Simulation summary

Calculations on Ag2 Zn7 [No. 63] with DFT (r2SCAN) yield an unscreened plasma frequency of 7.29 eV, an rms band velocity at the Fermi level of 13.0 ×10⁵ m/s, a ρ·λ of 12.6 ×10⁻¹⁶ Ω m², a lowest free-carrier plasma energy of 6.58 eV, a ħω_p (max) of 8.30 eV and an electrical resistivity times electron mean free path (ρ·λ) for transport along the best axis of 10.7 ×10⁻¹⁶ Ω m².
Calculations on Ca2 Pd3 Pt6 Sr1 [No. 166] with DFT (r2SCAN) yield an average volume of strontium atoms by Bader partitioning of 17.2 Å3, an average volume of calcium atoms by Bader partitioning of 12.8 Å3, an average volume of palladium atoms by Bader partitioning of 17.6 Å3 and an average volume of platinum atoms by Bader partitioning of 21.1 Å3.
Calculations on Pt3 Y2 [No. 12] with DFT (r2SCAN) yield an ε2^inter(0.5 eV) of 66, an ε2^inter(0.75 eV) of 49, an ε2^inter(1 eV) of 30, an ε2^inter(1.25 eV) of 23, an ε2^inter(1.5 eV) of 20 and an ε2^inter(2 eV) of 18.
With DFT (r2SCAN), we obtain for Ag3 Mg2 Zn1 [No. 65] a formation energy per atom of -0.15 eV per atom.
With DFT (r2SCAN), we obtain for ZrMoGa [Imma] a volume of 17.6 Å^3/atom.
Calculations on Ir3Te2Se6 [R-3] with DFT (r2SCAN) yield an ε2^inter(3 eV) of 17 and an ε2^inter(5 eV) of 9.9.
With r2SCAN+U, we obtain for F6 Fe1 K2 [No. 12] a mean atoms-in-molecules (AIM) charge on K of 0.91 e, a mean atoms-in-molecules (AIM) charge on Fe of 2.23 e and a mean atoms-in-molecules (AIM) charge on F of -0.68 e.
Calculations on Ba1 Ca1 S4 Sr2 [No. 10] with r2SCAN+rVV10 yield a Sr–S nearest-neighbor distance of 2.96 angstrom, a Ca–S nearest-neighbor distance of 2.97 angstrom and a Ba–S nearest-neighbor distance of 3.08 angstrom.